the aqueous cleavage of the Ge-H bond of GeH2(GeH3)-H (a cluster model of germanium) by HF with H3O⁺, 3 further explicit waters, etchant at 1 mol/L, its parts already together, direct path with no adduct
functional: ωB97M-V/C-PCM//B3LYP-D4
remark: this method missed its lab check; ωB97M-V's barriers for Ge and SiGe are far above those from measured etch rates
Gibbs energy of activation at 25 °C taken as the largest increase from the reactants or any preceding minimum: 146.6 kJ/mol
log10 of the Eyring rate constant per bond (s⁻¹) at 25 °C and 1 M preassociated etchant: -12.9

the aqueous cleavage of the Si-O bond of Si(OH)2-O in the ring Si(OH)2O(SiH2O)2 (a cluster model of strained SiO2) by F⁻ with NH4⁺, 3 further explicit waters, etchant at 1 mol/L, its parts already together, associative path
functional: PBE0-D3(BJ)/SMD//B3LYP-D4
remark: this method missed its lab check
Gibbs energy of activation at 25 °C taken as the largest increase from the reactants or any preceding minimum: 45.9 kJ/mol
log10 of the Eyring rate constant per bond (s⁻¹) at 25 °C and 1 M preassociated etchant: 4.7

Ga–O bond cleavage in Ga(OH)F(H₂O)-OGa(OH)₂(H₂O) (a cluster model of Ga₂O₃) by H₂O₂ in aqueous solution with the reagent's O–O bond left intact, 3 additional explicit water molecules, 1 M etchant, pathway in which the metal first binds the incoming group
functional: ωB97M-V/SMD//B3LYP-D4
remark: this method missed its lab check; the metal has fewer neighbors than in many solids, so may react far more easily than its film; the metal may hold too few waters; ωB97M-V's barriers on metals are below measured ones; forms with a further bridge, which can be much lower, were left out
Gibbs energy of activation at 25 °C taken as the largest increase from the reactants or any preceding minimum: 40.5 kJ/mol
log10 of the pseudo-first-order Eyring rate constant per bond in s⁻¹ at 25 °C and 1 mol/L etchant: 5.7

aqueous etch step in which HF₂⁻ breaks the Si-N bond of Si(NH₂)₂-NH in silicon nitride modeled as the ring cluster Si(NH₂)₂NH(SiH₂NH)₃, extra explicit waters: 3, etchant: 1 M, mechanism: associative, path: alternative to the lowest found
functional: ωB97M-V/C-PCM//B3LYP-D4
remark: this method missed its lab check; ωB97M-V's Si-N barriers are far below those from measured etch rates
Gibbs energy of activation at 25 °C taken as the largest increase from the reactants or any preceding minimum: 71.2 kJ/mol

the aqueous cleavage of the Y-O bond of YCl2(H2O)-OY(OH)2(H2O) (a cluster model of Y2O3) by F⁻, 3 further explicit waters, etchant at 1 mol/L, a path on which the metal first binds the new group
functional: PBE0-D3(BJ)/SMD//B3LYP-D4
remark: this method missed its lab check; the metal has fewer neighbors than in many solids, so may react far more easily than its film; the metal may hold too few waters; ωB97M-V's barriers on metals are below measured ones; forms with a further bridge, which can be much lower, were left out
Gibbs energy of activation at 25 °C taken as the largest increase from the reactants or any preceding minimum: 47.7 kJ/mol
log10 of the pseudo-first-order Eyring rate constant per bond in s⁻¹ at 25 °C and 1 mol/L etchant: 4.4

Si–N bond-breaking step in the wet etching of SiCN (modeled by the Si(CH₃)₂(NH₂)-NHSiH₃ cluster) by aqueous HF with HCl, associative reaction path, 1 M etchant as a preformed complex, 3 added explicit waters
functional: LC-ωPBE-D3(BJ)/SMD//B3LYP-D4
remark: this method missed its lab check; ωB97M-V's Si-N barriers are far below those from measured etch rates
Gibbs energy of activation at 25 °C taken as the largest increase from the reactants or any preceding minimum: 36.6 kJ/mol
log10 of the Eyring rate constant per bond (s⁻¹) at 25 °C and 1 M preassociated etchant: 6.4

aqueous cleavage of the Si-O bond of SiF-O at a corner of the prism Si6O9, on the edge between its two triangles, whose other corners bear H (a cluster model of SiO2) by acid hydrolysis with H3O⁺, extra explicit waters: 3, etchant: 1 M, mechanism: associative, path: alternative to the lowest found
functional: ωB97M-V/C-PCM//B3LYP-D4
remark: this method missed its lab check; probably too high, as the hydronium must stay beside the bond
Gibbs energy of activation at 25 °C taken as the largest increase from the reactants or any preceding minimum: 113.7 kJ/mol

Si(OH)₃-Ge(SiH₃)₃ + CH3C(O)OOH reaction in water (Si-Ge bond oxidation, cluster model of SiGe), explicit solvation by 3 extra waters, 1 molar etchant, oxidation in more than one elementary step
functional: PBE0-D3(BJ)/SMD//B3LYP-D4
remark: this method missed its lab check; ωB97M-V's barriers for Ge and SiGe are far above those from measured etch rates
Gibbs energy of activation at 25 °C taken as the largest increase from the reactants or any preceding minimum: 70.7 kJ/mol
log10 of the pseudo-first-order Eyring rate constant per bond in s⁻¹ at 25 °C and 1 mol/L etchant: 0.4